First-principles data

compound	system	theory	remark	E_sol, Nd from hexagonal Nd2O3, monoclinic ZrO2 given off [eV per Nd]	E_vac offset change vs. undoped film (dopant-side face − far face) [eV]
freestanding (100)-oriented ZrO2 thin film 6 cation layers thick, cut from the ferroelectric orthorhombic Pca2_1 phase	polar axis c, 1×2 cell, bare, doped with 2 Nd for Zr and 1 O vacancy per 51 Å² cell, dopants in the outermost cation layer	PBEsol on r2SCAN+rVV10 geometries	not checked against measurements; the doped film is only metastable	-0.166	-1.50